CoSi2 (cobalt disilicide) [Fm-3m, cubic], CaF2 prototype, uniform dilation under tensile load | DFT-r2SCAN | shortest Co–Si bond length at peak stress among bonds present in the unstrained crystal: 2.62 Å | d_max(Co–Si) at peak stress over pairs that are neighbors at zero strain: 2.62 Å | shortest Si–Si bond length at peak stress among bonds present in the unstrained crystal: 3.03 Å | d_max(Si–Si) at peak stress over the neighbour pairs of the undeformed lattice: 3.03 Å
clean W(110) surface, inhibitor layer of trimethoxy(propyl)silane (bound by Si(nPr)(OMe)3 → SiC5H13O2* + CH2O* + ½ H2), slab cell with a surface area of 1.48 nm² | RPBE//r2SCAN+rVV10 (remark: r2SCAN+rVV10 missed its lab check on layers' densities and losses) | incremental reaction energy per molecule from 0 to 0.7 molecules per nm²: -0.47 eV | incremental reaction energy per molecule from 0.7 to 1.3 molecules per nm²: 0.19 eV
fluorinated bixbyite Y2O3(111) with a bridging fluorine density of 3.1 × 10¹⁴ cm⁻², surface O atom (bonded to 4 Y; 1.8 Å below the surface's top heavy atom; one of 12 alike) | PBEsol ΔSCF on r2SCAN+rVV10 geometries (remark: its lab check passed, but had no case like this) | O 1s core-electron binding energy (CEBE) relative to vacuum after calibration to a single measured line: 534.10 eV | XPS chemical shift of O 1s from the substrate component: -0.12 eV
the reaction COOH* → CO* + OH* on Al/Ir-terminated IrAl(110) | RPBE//rev-vdW-DF2 | activation energy from the adsorbed reactant: 0.83 eV
wurtzite aluminum nitride [P63mc, hexagonal], (O_N–Ga_Al) defect complex, minimum-energy configuration at every charge state | DFT-r2SCAN (remark: not checked against measurements) | relaxation volume at charge +1, Fermi level at the top of the valence band: 1.4 Å3 | relaxation volume for q = +1, EF at the CBM: 8.1 Å3 | dΔE_f/dε for (001) in-plane biaxial strain (positive in tension), q = +1, εF = 0 at the VBM: 77 meV/% | strain derivative of the defect formation energy for uniaxial stress along [100] (tensile strain positive), charge state +1, EF at the VBM, minimum over defect orientations: 26 meV/% | strain coefficient of the formation energy (tension positive) for uniaxial loading along [100] with free lateral relaxation, most positive over orientations, charge +1, Fermi level at EV: 31 meV/%
the gas-phase dissociative ionization e⁻ + Sb(NMe2) → Sb⁺ + NMe2 + 2 e⁻ | PBE0-D3(BJ)//ωB97X-D3(BJ) (remark: not checked against measurements; a ground state's spin is unsure; an atom's spin-orbit lowering may be too small) | 0 K thermochemical threshold energy: 10.59 eV
gas-phase dissociation CuCp(NCMe)⁻ (rearranged) → Cu(NCMe)⁻ (as loosely held pieces) + Cp, NCMe: acetonitrile | ωB97M-V//ωB97X-D3(BJ) (remark: not checked against measurements) | fragmentation energy at 0 K: 2.25 eV
amorphous Si3N4 with surface densities of 4.3 NH2 and 4.3 NH per nm², reaction NH2* + ethanedithiol → C2H5S2* + NH3 (ethanedithiol = 1,2-ethanedithiol), slab cell with a surface area of 1.16 nm² | ωB97M-V//r2SCAN+rVV10 (remark: not checked against measurements; its edge-sharing tetrahedra may be unusually reactive; one patch of a glass that a learned potential made; the slab has a lower form) | net reaction energy with reactants and products at infinite separation: -0.20 eV